DFT results

Crystal & System & Method & Remark & Result \\
\hline
Si vacancy with added 3 H near the interface of SiO2 on the polar faces of 4H-SiC & 0.7 Å into the 4H-SiC from interface 1, the Si face, (0001), of 4H-SiC against SiO2 & hybrid DFT (HSE06) & one site in one model; the defect moves or rebonds away from this site; includes a wider rearrangement of the stack; not checked against measurements & defect passivation energy (products minus reactants) for a molecular H2 reservoir, with EF midway between the VBM and CBM of 4H-SiC -3.96 eV \\
O vacancy plus H close to the interface between monoclinic-phase HfO2(001) and amorphous SiO2 & 1.5 Å into the monoclinic HfO2 from interface 1 & DFT (r2SCAN) & one site in one model; the defect moves or rebonds away from this site; the passivant doesn't stay bonded at the defect; its depth differs with its charge; not checked against measurements & passivation reaction energy (negative if exothermic) exchanging atoms with H2 molecules (Fermi level at mid-gap of monoclinic HfO2) 0.35 eV \\
an O vacancy with added H near the interface of amorphous SiO2 on amorphous InGaZnO4 & 3.1 Å into the amorphous InGaZnO4 from interface 2 & HISS & one site in one model; a lower structure may be missing; the passivant doesn't stay bonded at the defect; an unsure charge correction; its depth differs with its charge; not checked against measurements & E_reaction (passivation, H2 reservoir) at EF = E_midgap of amorphous InGaZnO4, negative for exothermic -1.58 eV \\
an O vacancy with added 2 H near the interface of amorphous La2O3 on amorphous SiO2 & 1.8 Å into the amorphous La2O3 from interface 1 & hybrid DFT (HSE06) & one site in one model; the defect moves or rebonds away from this site; a lower structure may be missing; the passivant doesn't stay bonded at the defect; an unsure charge correction; its depth differs with its charge; not checked against measurements & E_reaction (passivation, H2 reservoir) at EF = E_midgap of amorphous La2O3, negative for exothermic -1.41 eV \\
Si dangling bond (backed by three O) with added H near the interface of SiO2 on Si0.75Ge0.25(001) strained to Si & 3.6 Å into the amorphous SiO2 from interface 2 & DFT (r2SCAN) & one site in one model; a lower structure may be missing; the same calculation in HSE06 missed its lab check & passivation reaction energy relative to H2 molecules, with the Fermi level at Si0.75Ge0.25 midgap (negative if exothermic) -1.88 eV \\
substitutional N on the Si site with added H near the Si4O5N2/Si(001) interface & 3.9 Å into the Si from interface 1 & hybrid DFT (HSE06) & one site in one model; not checked against measurements & passivation energy E_pass vs. molecular H2 (EF = Ev + Eg/2 of Si, exothermic if negative) -0.92 eV \\
substitutional P on the Si site with added H near the SiO2/Si(001) interface & 7.8 Å into the Si from interface 1 & HISS & one site in one model; the passivant doesn't stay bonded at the defect; not checked against measurements & passivation energy E_pass vs. molecular H2 (EF = Ev + Eg/2 of Si, exothermic if negative) 1.36 eV \\
hydrogen–oxygen-vacancy complex in the vicinity of the Si(001)–HfO2 interface & 6.5 Å into the amorphous HfO2 from interface 1, the upper (001) face of Si against HfO2 & DFT (r2SCAN) & one site in one model; a lower structure may be missing; not checked against measurements & passivation energy E_pass vs. molecular H2 (EF = Ev + Eg/2 of Si, exothermic if negative) -1.20 eV \\
defect complex of N_O and H near the interface of amorphous Al2O3 on amorphous InGa3Zn2O8 & 2.5 Å into the amorphous InGa3Zn2O8 from interface 1 & HISS & one site in one model; includes a wider rearrangement of the stack; an unsure charge correction; the passivant doesn't stay bonded at the defect; not checked against measurements & E_reaction (passivation, H2 reservoir) at EF = E_midgap of amorphous InGa3Zn2O8, negative for exothermic -2.36 eV \\
Si vacancy with added 2 H near the interface of pseudomorphic Si0.75Ge0.25 on Si(001) & 3.4 Å into the Si0.75Ge0.25 from interface 1 & HISS & one site in one model; a nearby site is lower; a lower state of another sort isn't counted; not checked against measurements & passivation reaction energy relative to H2 molecules, with the Fermi level at Si0.75Ge0.25 midgap (negative if exothermic) -1.89 eV \\
defect complex of N_O and H near the interface of amorphous Al2O3 on amorphous InGaZnO4 & 2.7 Å into the amorphous Al2O3 from interface 1 & hybrid DFT (HSE06) & one site in one model; includes a wider rearrangement of the stack; an unsure charge correction; the passivant doesn't stay bonded at the defect; its depth differs with its charge; not checked against measurements & E_reaction (passivation, H2 reservoir) at EF = E_midgap of amorphous InGaZnO4, negative for exothermic -1.64 eV \\
defect complex of C_O and H near the interface of amorphous Al2O3 on amorphous InGaZn4O7 & 1.9 Å into the amorphous InGaZn4O7 from interface 1 & hybrid DFT (HSE06) & one site in one model; includes a wider rearrangement of the stack; an unsure charge correction; the passivant doesn't stay bonded at the defect; not checked against measurements & E_reaction (passivation, H2 reservoir) at EF = E_midgap of amorphous InGaZn4O7, negative for exothermic -1.39 eV \\